Calculations on Na₂Ti₃O₇ (sodium trititanate) (P2₁/m, #11) with G0W0@r2SCAN, before the exciton yield a calculated QP gap Eg (G₀W₀, no e–h interaction) of 5.28 eV.

Calculations on BaGe₂O₅ (barium digermanate) (Cmce, #64) with G0W0@r2SCAN, before the exciton yield a calculated QP gap Eg (G₀W₀, no e–h interaction) of 4.64 eV.

With G0W0@r2SCAN, before the exciton, we obtain for Br1 Nd1 S1 (P2₁/c, #14) (remark: 4f levels left out) a calculated QP gap Eg (G₀W₀, no e–h interaction) of 4.24 eV.

Calculations on alpha-Al2O3 (R-3c) with G0W0@r2SCAN, before the exciton yield a calculated QP gap Eg (G₀W₀, no e–h interaction) of 9.64 eV.

Calculations on Cd3 S4 Zn1 (P-43m, #215) with G0W0@r2SCAN, before the exciton yield a calculated QP gap Eg (G₀W₀, no e–h interaction) of 2.54 eV.

Calculations on Ba₃SiO₅ (tribarium silicate) (I4/mcm, #140) with G0W0@r2SCAN, before the exciton yield a calculated QP gap Eg (G₀W₀, no e–h interaction) of 5.73 eV.

Calculations on Ag2 Cd1 S1 Se3 Si1 (Cm, #8) with G0W0@r2SCAN, before the exciton yield a calculated QP gap Eg (G₀W₀, no e–h interaction) of 1.66 eV.

Calculations on Al1 Cd1 In1 O4 (Cmcm, #63) with G0W0@r2SCAN, before the exciton yield a calculated QP gap Eg (G₀W₀, no e–h interaction) of 3.35 eV.

With G0W0@r2SCAN, before the exciton, we obtain for Ba2 F1 N1 (R-3m, #166) a calculated QP gap Eg (G₀W₀, no e–h interaction) of 2.15 eV.

With G0W0@r2SCAN, before the exciton, we obtain for defect chalcopyrite HgIn₂Te₄ a calculated QP gap Eg (G₀W₀, no e–h interaction) of 1.43 eV.

Calculations on Mg₃TeO₆ (magnesium orthotellurate) (R-3, #148) with G0W0@r2SCAN, before the exciton yield a calculated QP gap Eg (G₀W₀, no e–h interaction) of 6.44 eV.

Calculations on Ge2 O6 Zr1 (P-31m, #162) with G0W0@r2SCAN, before the exciton yield a calculated QP gap Eg (G₀W₀, no e–h interaction) of 5.89 eV.

Calculations on Ba3 N4 O9 Si6 (P3, #143) with G0W0@r2SCAN, before the exciton yield a calculated QP gap Eg (G₀W₀, no e–h interaction) of 7.10 eV.

Calculations on Li4GaF7 (F-43m) with G0W0@r2SCAN, before the exciton yield a calculated QP gap Eg (G₀W₀, no e–h interaction) of 11.84 eV.

With G0W0@r2SCAN, before the exciton, we obtain for clinopyroxene magnesium metagermanate (C2/c, #15) a calculated QP gap Eg (G₀W₀, no e–h interaction) of 5.80 eV.

Calculations on Na2Mo3Te3O16 (C2) with G0W0@r2SCAN, before the exciton yield a calculated QP gap Eg (G₀W₀, no e–h interaction) of 4.23 eV.